Simulation summary

Compound	Symmetry	Case	Functional	Computed band gap [eV]
ZrV3Si4	Pm	on the lattice of ZrTi3Si4	RPBE	0.00